Simulation summary

formula & symmetry & method & result & measured \\
\hline
Cr3Si-type V$_3$Pt & - & DFT-PBE & D$_{calc}$ 10.38 g/cm³; E$_{coh}$ 5.86 eV atom⁻¹; DOS(E$_F$) 1.67 per eV per atom & - \\
orthorhombic HoNiC$_2$ & Amm2, #38 & DFT-r2SCAN & D$_{calc}$ 8.65 g/cm³; energy relative to the most stable decomposition products -81 meV/atom; DOS(E$_F$) 0.26 per eV per atom & - \\
Pb2PtBr6 & P21/c & r2SCAN+rVV10 & D$_{calc}$ 6.87 g/cm³; energy relative to the most stable decomposition products 20 meV/atom; E$_{coh}$ 3.14 eV atom⁻¹ & - \\
orthorhombic Ra$_2$ThO$_4$ & Pbam, #55 & DFT-r2SCAN & D$_{calc}$ 8.65 g/cm³; energy relative to the most stable decomposition products 2 meV/atom; E$_{coh}$ 6.16 eV atom⁻¹ & - \\
monoclinic YZrSi$_2$ & P2$_1$/m, #11 & DFT-r2SCAN & D$_{calc}$ 5.01 g/cm³; energy relative to the most stable decomposition products 33 meV/atom; E$_{coh}$ 5.69 eV atom⁻¹; DOS(E$_F$) 0.38 per eV per atom & - \\
tetragonal Ba$_2$Ru$_3$ZnP$_4$ & P4$_2$/mcm, #132 & r2SCAN+rVV10 & D$_{calc}$ 6.40 g/cm³; energy relative to the most stable decomposition products 138 meV/atom; E$_{coh}$ 4.92 eV atom⁻¹; DOS(E$_F$) 0.50 per eV per atom & - \\
Zn3(BO3)2 & Pnnm & DFT-r2SCAN & D$_{calc}$ 5.00 g/cm³; energy relative to the most stable decomposition products 63 meV/atom; E$_{coh}$ 5.12 eV atom⁻¹ & - \\
hexagonal SrCuSb & P6$_3$/mmc, #194 & DFT-r2SCAN & D$_{calc}$ 5.79 g/cm³; energy relative to the most stable decomposition products -55 meV/atom; E$_{coh}$ 3.58 eV atom⁻¹ & - \\
tetragonal LaZrSb & I4/mmm, #139 & r2SCAN+rVV10 & D$_{calc}$ 6.95 g/cm³; energy relative to the most stable decomposition products 55 meV/atom; E$_{coh}$ 5.27 eV atom⁻¹; DOS(E$_F$) 0.75 per eV per atom & - \\
tetragonal RbAlGe & P4/nmm, #129 & DFT-r2SCAN & D$_{calc}$ 3.70 g/cm³; energy relative to the most stable decomposition products -56 meV/atom; E$_{coh}$ 2.98 eV atom⁻¹; DOS(E$_F$) 0.14 per eV per atom & - \\
hexagonal Sr$_6$IrPt$_2$ & P-62m, #189 & DFT-r2SCAN & D$_{calc}$ 6.77 g/cm³; energy relative to the most stable decomposition products 66 meV/atom; E$_{coh}$ 3.75 eV atom⁻¹; DOS(E$_F$) 0.37 per eV per atom & - \\
monoclinic NaScGaF$_7$ & C2, #5 & DFT-r2SCAN & D$_{calc}$ 3.56 g/cm³; energy relative to the most stable decomposition products 21 meV/atom; E$_{coh}$ 4.88 eV atom⁻¹ & - \\
tetragonal MgAs$_4$ & P4$_1$2$_1$2, #92 & DFT-r2SCAN & D$_{calc}$ 4.58 g/cm³; E$_{coh}$ 2.94 eV atom⁻¹ & density 4.62 g/cm³ \\
Th2Rh2Pb & P4/mbm & DFT-r2SCAN & D$_{calc}$ 12.50 g/cm³; energy relative to the most stable decomposition products -29 meV/atom; E$_{coh}$ 5.99 eV atom⁻¹; DOS(E$_F$) 0.62 per eV per atom & - \\
K2Th5Si12 & Immm & DFT-PBE & D$_{calc}$ 6.13 g/cm³; energy relative to the most stable decomposition products 41 meV/atom; E$_{coh}$ 5.09 eV atom⁻¹; DOS(E$_F$) 0.55 per eV per atom & - \\
RaCaSbH & P4/nmm & DFT-r2SCAN & D$_{calc}$ 5.54 g/cm³; energy relative to the most stable decomposition products 30 meV/atom; E$_{coh}$ 3.09 eV atom⁻¹ & - \\
NeArAs4O6 & Cm & vdW-DF3-opt2 & D$_{calc}$ 3.29 g/cm³ & - \\
trigonal rubidium aluminium tungstate (RbAlW$_2$O$_8$) & P-3m1, #164 & DFT-r2SCAN & D$_{calc}$ 5.01 g/cm³; energy relative to the most stable decomposition products 14 meV/atom; E$_{coh}$ 6.14 eV atom⁻¹ & - \\
NaLiS & P4/nmm & DFT-r2SCAN & D$_{calc}$ 1.97 g/cm³; energy relative to the most stable decomposition products -10 meV/atom; E$_{coh}$ 3.27 eV atom⁻¹ & - \\
monoclinic Ca$_2$AgSi & C2/m, #12 & DFT-r2SCAN & D$_{calc}$ 3.50 g/cm³; energy relative to the most stable decomposition products 44 meV/atom; E$_{coh}$ 3.35 eV atom⁻¹; DOS(E$_F$) 0.35 per eV per atom & - \\
MgF2 & Pbcn & DFT-r2SCAN & D$_{calc}$ 3.22 g/cm³; energy relative to the most stable decomposition products 7 meV/atom; E$_{coh}$ 4.98 eV atom⁻¹ & MgF2 (P42/mnm): density 3.18 g/cm³ (Irtran-1), cohesive energy 336.82 kcal/mol (single crystal, atomization enthalpy at 298.15 K) \\
trigonal TlBiCl$_6$ & P312, #149 & optB86b-vdW & D$_{calc}$ 4.39 g/cm³; energy relative to the most stable decomposition products 8 meV/atom & - \\
La2BiI2 & R-3m & r2SCAN+rVV10 & D$_{calc}$ 6.14 g/cm³; energy relative to the most stable decomposition products -13 meV/atom; E$_{coh}$ 4.29 eV atom⁻¹; DOS(E$_F$) 0.38 per eV per atom & - \\
Ba7V4O17 & R-3m & DFT-r2SCAN & D$_{calc}$ 4.69 g/cm³; energy relative to the most stable decomposition products 85 meV/atom; E$_{coh}$ 5.93 eV atom⁻¹ & - \\
orthorhombic NbRuAs & Ima2, #46 & DFT-r2SCAN & D$_{calc}$ 9.70 g/cm³; energy relative to the most stable decomposition products 130 meV/atom; E$_{coh}$ 5.67 eV atom⁻¹; DOS(E$_F$) 0.61 per eV per atom & - \\
hexagonal BaLa$_2$Cu$_6$ & P6/mmm, #191 & DFT-r2SCAN & D$_{calc}$ 6.68 g/cm³; energy relative to the most stable decomposition products 24 meV/atom; E$_{coh}$ 3.82 eV atom⁻¹; DOS(E$_F$) 0.67 per eV per atom & - \\
monoclinic SmHo$_2$Ni$_2$ & C2/m, #12 & DFT-r2SCAN & D$_{calc}$ 8.87 g/cm³; energy relative to the most stable decomposition products 14 meV/atom; DOS(E$_F$) 0.76 per eV per atom & - \\
WOSe2 & P4/mbm & r2SCAN+rVV10 & D$_{calc}$ 7.55 g/cm³; energy relative to the most stable decomposition products 176 meV/atom; E$_{coh}$ 5.07 eV atom⁻¹; DOS(E$_F$) 0.06 per eV per atom & - \\
rhombohedral CeAc$_2$O$_4$S & R-3m, #166 & r2SCAN+U & D$_{calc}$ 7.66 g/cm³; energy relative to the most stable decomposition products 61 meV/atom & - \\
tetragonal Zr$_2$P$_3$Te & P4mm, #99 & DFT-r2SCAN & D$_{calc}$ 5.76 g/cm³; E$_{coh}$ 4.95 eV atom⁻¹; DOS(E$_F$) 0.227 per eV per atom & - \\
tetragonal lanthanum oxytelluride (La$_2$O$_2$Te) & I4/mmm, #139 & DFT-r2SCAN & D$_{calc}$ 6.47 g/cm³; energy relative to the most stable decomposition products -219 meV/atom; E$_{coh}$ 6.47 eV atom⁻¹ & - \\
orthorhombic Pd$_2$Pt$_2$Se & Cmcm, #63 & DFT-r2SCAN & D$_{calc}$ 12.75 g/cm³; E$_{coh}$ 4.53 eV atom⁻¹; DOS(E$_F$) 0.839 per eV per atom & - \\